Calculated properties

crystal & space group & functional & remark & density of states within about 0.4 eV of the Fermi level [states/eV per atom] \\
\hline
hexagonal CoNb$_{3}$S$_{6}$ & P6$_{3}$22 & r2SCAN+SOC & doubtful: a missing or small moment may come from starting with too little spin, or none & 0.418 \\